First-principles data

Mg at an interstitial site (Mg_i) in zinc-blende InAs in F-43m (net charge +2 e) was studied in DFT (r2SCAN), where its nearest-neighbor Mg–As distance (4 As atoms) equals 2.65 Å and its nearest-neighbor Mg–In distance (6 In atoms) equals 3.21 Å.